Simulation summary

Q: What does HSE06 give for Si on Zr's site next to Y on Zr's site in monoclinic ZrO2 in P21/c (charge 0, spin 1/2, about C1 symmetry, nucleus: Zr with 7 O at 2.05 to 2.31 Å, 2.12 Å from the atom with the most spin) (remark: a lower, rearranged state exists; the isotropic part lacks core polarization)?
A: The ⁹¹Zr dipolar hyperfine term T (A∥ = a_iso + 2T) is -1.06 MHz.